formula  case  theory  remark  log10 of the net rate per site in s⁻¹, ignoring competing reactions (150 °C)  log10 of the net rate per site in s⁻¹, ignoring competing reactions (250 °C)  log10 of the net rate per site in s⁻¹, ignoring competing reactions (350 °C)
a-SiO2 with a surface OH coverage of 4.1 per nm²  reaction Ru(tmm)(CO)3 → Ru(tmm)(CO)2* + CO (Ru(tmm)(CO)3 = tricarbonyl(trimethylenemethane)ruthenium) at a full inhibitor layer of (tert-butyl)(dimethylamino)dimethylsilane (bound by SiMe2(tBu)(NMe2) + H* → SiC6H15* + C2H7N; 2.1 per nm²), less one molecule per cell,, 1.45 nm² periodic slab, gas held at 10 Pa  transition-state theory on optB88-vdW//r2SCAN+rVV10  not checked against measurements; one patch of a glass that a learned potential made; the slab has a lower form; with estimated vibrations  -12.0  -10.1  -8.7
a-Si3N4 with an areal density of 4.3 per nm² for NH2 and 4.3 per nm² for NH  reaction RuO4 → RuO4* (in which the surface's Si-N bond parts) at a full inhibitor layer of benzotriazole (bound by benzotriazole + NH2* → C6H4N3* + NH3; 3.4 per nm²), less one molecule per cell,, 1.16 nm² periodic slab, gas held at 10 Pa  transition-state theory on r2SCAN+rVV10  not checked against measurements; from a constrained structure, not a true saddle; its edge-sharing tetrahedra may be unusually reactive; one patch of a glass that a learned potential made; the final products' energy is unknown; the slab has a lower form; with estimated vibrations  -46.1  -37.1  -31.0